DFT results

PBEsol ΔSCF on r²SCAN+rVV10 geometries run on α-cristobalite SiO2(101) with 4.9 F per nm², Hf atom (bonded to 4 Cl, and to F of the surface) of intact adsorbed HfCl4, coverage 0.61 per nm² (remark: its lab check passed, but had no case like this; its calibration, in a metal, may not carry over; less sure for a transition metal in a compound) finished: Hf 4f7/2 core ionization energy (relative to the vacuum level of the surface with no adsorbate, calibrated using one experimental peak) = 23.24 eV
PBEsol ΔSCF on r²SCAN+rVV10 geometries run on bare m-HfO2(001) surface, surface Hf atom (bonded to 5 O, and to Cl of the adsorbate; 0.8 Å below the adsorbate-free surface's top heavy atom; Hf-O 1.98 to 2.53 Å, Hf-adsorbate Cl 2.57 Å) beside reacted BCl3 (split into BCl2 (on Hf and O) and Cl (on Hf)), surface coverage 0.95 nm⁻² (remark: its lab check passed, but had no case like this; the surface is metastable, as it has a lower form; its calibration, in a metal, may not carry over; other products may be lower; less sure for a transition metal in a compound) finished: Hf 4f7/2 core ionization energy (relative to the vacuum level of the surface with no adsorbate, calibrated using one experimental peak) = 21.65 eV